## SrZn2Ge2 (space group I4/mmm)
r2SCAN results
permittivity at 633 nm (ε1): 7.5
permittivity at 633 nm (ε2): 26

## tetragonal Y2Rh5P2 (space group P4/mmm, tetragonal)
r2SCAN results
permittivity at 633 nm (ε1): -0.97
permittivity at 633 nm (ε2): 25

## tetragonal Rb2TlAg2Br7 (space group I4/mmm, tetragonal)
r2SCAN+rVV10 results
permittivity at 633 nm (ε1): 0.12
permittivity at 633 nm (ε2): 1.1

## Au4InGe (space group C2/m)
r2SCAN results
permittivity at 633 nm (ε1): -14
permittivity at 633 nm (ε2): 22

## Heusler Pd2HfSn
r2SCAN results
permittivity at 633 nm (ε1): 2.1
permittivity at 633 nm (ε2): 21

## Ti2NbGa (space group Cmcm)
r2SCAN results
permittivity at 633 nm (ε1): 2.5
permittivity at 633 nm (ε2): 23

## rhombohedral CaEuTe2 (space group R-3m, rhombohedral)
r2SCAN+rVV10 results
permittivity at 633 nm (ε1): 6.8
permittivity at 633 nm (ε2): 0.84

## KAgSbSe3 (space group P21/m)
r2SCAN+rVV10 results
permittivity at 633 nm (ε1): 7.4
permittivity at 633 nm (ε2): 1.6

## tetragonal CaZn4Si3 (space group P4/mmm, tetragonal)
r2SCAN results
permittivity at 633 nm (ε1): 11
permittivity at 633 nm (ε2): 30

## rhombohedral YPu3O8 (space group R-3m, rhombohedral)
r2SCAN+U results
permittivity at 633 nm (ε1): 6.0
permittivity at 633 nm (ε2): 1.6

## La3YSe4 (space group Cmmm)
r2SCAN+rVV10 results
permittivity at 633 nm (ε1): -2.1
permittivity at 633 nm (ε2): 2.8

## orthorhombic Cu3Au2Ga (space group Cmmm, orthorhombic)
r2SCAN results
permittivity at 633 nm (ε1): -14
permittivity at 633 nm (ε2): 7.0

## tetragonal BaMn2C2 (space group I4/mmm, tetragonal)
r2SCAN results
permittivity at 633 nm (ε1): 3.0
permittivity at 633 nm (ε2): 13

## Ba2Zn3In4Ga (space group P-4m2)
r2SCAN results
permittivity at 633 nm (ε1): -4.1
permittivity at 633 nm (ε2): 18

## YCu2In3 (space group P6/mmm)
r2SCAN results
permittivity at 633 nm (ε1): -8.4
permittivity at 633 nm (ε2): 30

## tetragonal MgPt7Sb2 (space group I4/mmm, tetragonal)
r2SCAN results
permittivity at 633 nm (ε1): -8.4
permittivity at 633 nm (ε2): 26